* SnCaBa₂Te₄ (Pmc2₁), point defect Hᵢ: the study of a defect (r²SCAN, against HSE06's band edges) defect's formation energy in mid-gap, under the growth that favours it 1.33 eV
* IrNaS₂ (R3̄m), point defect Hᵢ: the study of a defect (r²SCAN+rVV10, against HSE06's band edges) defect's formation energy in mid-gap, under the growth that favours it 2.13 eV, formation energy of interstitial H⁺ at the valence-band top 1.31 eV
* Bi₅La₃O₈I₄Cl₄ (P4mm), point defect Pb(Bi): the study of a defect (r²SCAN+rVV10, against HSE06's band edges, with one trapped carrier's self-interaction removed) defect's formation energy in mid-gap, under the growth that favours it 0.28 eV
* Al7P5Se3 (P3m1), Si on P's site: the study of a defect (r²SCAN+rVV10, against HSE06's band edges) defect's formation energy in mid-gap, under the growth that favours it 0.99 eV
* Sn₂CdBeP₄ (I4̄), point defect Hᵢ: the study of a defect (r²SCAN, against HSE06's band edges) defect's formation energy in mid-gap, under the growth that favours it 1.59 eV
* W₅Nb₈Sn₄O₃₉ (P4), point defect N(O): the study of a defect (r²SCAN, against HSE06's band edges, with one trapped carrier's self-interaction removed) defect's formation energy in mid-gap, under the growth that favours it 2.50 eV
* chalcopyrite AlAgS₂, point defect Be(Al): the study of a defect (r²SCAN+rVV10, against HSE06's band edges, with one trapped carrier's self-interaction removed) defect's formation energy in mid-gap, under the growth that favours it 0.11 eV
* InDy₂TlSe₄ (R3̄m), point defect Hᵢ: the study of a defect (r²SCAN+rVV10, against HSE06's band edges) defect's formation energy in mid-gap, under the growth that favours it 1.13 eV, formation energy of interstitial H⁺ at the valence-band top 1.98 eV
* Zn₃HgTe₄ (I4̄2m), point defect Hᵢ: the study of a defect (r²SCAN+rVV10, against HSE06's band edges) defect's formation energy in mid-gap, under the growth that favours it 1.93 eV
* Cd₉Mg₃Cs₈Te₄S₁₂ (Pc), point defect Na(Cd): the study of a defect (r²SCAN+rVV10, against HSE06's band edges, with one trapped carrier's self-interaction removed) defect's formation energy in mid-gap, under the growth that favours it 0.05 eV
* CdZnTe2 (R3m), interstitial H: the study of a defect (r²SCAN, against HSE06's band edges) defect's formation energy in mid-gap, under the growth that favours it 1.90 eV
* Al₆GaCu₇O₁₄ (C2/m), point defect N(O): the study of a defect (r²SCAN, against HSE06's band edges, with one trapped carrier's self-interaction removed) defect's formation energy in mid-gap, under the growth that favours it 2.83 eV
* chalcopyrite InAgSe₂ (I4̄2d), point defect Hᵢ: the study of a defect (r²SCAN, against HSE06's band edges) defect's formation energy in mid-gap, under the growth that favours it 1.20 eV
* AlGaZnLi₂S₅ (C2), point defect P(S): the study of a defect (r²SCAN+rVV10, against HSE06's band edges, with one trapped carrier's self-interaction removed) defect's formation energy in mid-gap, under the growth that favours it 0.64 eV
* Zn₃Mg₂CuLi₄Rb₅TeS₉ (Imm2), point defect P(S): the study of a defect (r²SCAN+rVV10, against HSE06's band edges, with one trapped carrier's self-interaction removed) defect's formation energy in mid-gap, under the growth that favours it 1.25 eV
* chalcopyrite CuGaTe2 (I-42d), interstitial H: the study of a defect (r²SCAN, against HSE06's band edges) defect's formation energy in mid-gap, under the growth that favours it 2.00 eV
* Cs3NdO3 (C2/m), N on O's site: the study of a defect (r²SCAN+rVV10, against HSE06's band edges) defect's formation energy in mid-gap, under the growth that favours it 2.66 eV
* K2Ag(HF2)I2 (C2221), K vacancy: the study of a defect (r²SCAN+rVV10, against HSE06's band edges, with one trapped carrier's self-interaction removed) defect's formation energy in mid-gap, under the growth that favours it -0.64 eV
* InAgSi₂O₆ (C2/c), point defect Cd(In): the study of a defect (r²SCAN, against HSE06's band edges, with one trapped carrier's self-interaction removed) defect's formation energy in mid-gap, under the growth that favours it 0.15 eV
* ZnAs₂O₄ (P4₂/mbc), point defect Sc(Zn): the study of a defect (r²SCAN, against HSE06's band edges) defect's formation energy in mid-gap, under the growth that favours it 0.40 eV
* PdK₂As₂ (Cmcm), point defect Hᵢ: the study of a defect (r²SCAN+rVV10, against HSE06's band edges) defect's formation energy in mid-gap, under the growth that favours it 1.33 eV
* Al₂MgSbAsSe₄ (P3m1), point defect Hᵢ: the study of a defect (r²SCAN+rVV10, against HSE06's band edges) defect's formation energy in mid-gap, under the growth that favours it 1.15 eV
* W₂AgS₄I (P2/c), point defect Hᵢ: the study of a defect (r²SCAN+rVV10, against HSE06's band edges) defect's formation energy in mid-gap, under the growth that favours it 1.64 eV
* HfMgI₃Cl₃ (R3), point defect S(Cl): the study of a defect (r²SCAN+rVV10, against HSE06's band edges, with one trapped carrier's self-interaction removed) defect's formation energy in mid-gap, under the growth that favours it 1.80 eV